{"formula": "non-polar orthorhombic (Pbcn) HfO2 with Sc on 9.38% of the cation sites and P on 9.38% of the cation sites", "case": "stress-free, one quasi-random Hf26Sc3P3O64 cell", "xc": "r2SCAN+rVV10", "effective coordination number of O": 2.6, "mean bond length of O [Å]": 1.998}
{"formula": "ZrO2 (polar orthorhombic, No. 29) doped with Si and Ce on 3.12% and 3.12% of the cation sites respectively", "case": "relaxed lattice parameters and positions (zero stress), one Zr30SiCeO64 SQS, no configurational averaging", "xc": "r2SCAN+rVV10", "effective coordination number of O": 3.2, "mean bond length of O [Å]": 2.123}
{"formula": "non-polar Pbcn phase of HfO2 with 6.25% of the cations replaced by Sr and 12.5% by Ta", "case": "relaxed lattice parameters and positions (zero stress), one Hf26Ta4Sr2O64 SQS, no configurational averaging", "xc": "r2SCAN+rVV10", "effective coordination number of O": 2.8, "mean bond length of O [Å]": 2.070}